{"formula": "Al2O3", "case": "recoiling O atom, corundum structure, bonded to 4 Al, 190-atom cell at 0 K, kicked along [-0.23 1 -0.77 0.51], 55° from pointing at a bonded neighbour, on a line that passes 0.7 Å from the O atom 2.6 Å ahead, one trajectory after a recoil of 39.1 eV", "xc": "r2SCAN molecular dynamics", "number of surviving Al vacancies": 0.00, "number of surviving O vacancies": 1, "total number of atoms left in interstitial, off-lattice or antisite positions": 2, "N_repl (same-species replacements)": 0.00, "final displacement of the primary knock-on atom [angstrom]": 4.6}
{"formula": "AlN", "sg": "No. 186", "case": "nitrogen recoil atom, wurtzite structure, bonded to 4 Al, 192-atom cell at 0 K, kicked about 3° off [11-20], 38° from pointing at a bonded neighbour, on a line that passes 0.2 Å from the N atom 3.1 Å ahead, one trajectory after a recoil of 20.6 eV", "xc": "r2SCAN molecular dynamics", "number of surviving Al vacancies": 0.00, "number of surviving N vacancies": 1, "total number of atoms left in interstitial, off-lattice or antisite positions": 2, "N_repl (same-species replacements)": 0.00, "final displacement of the primary knock-on atom [angstrom]": 3.6}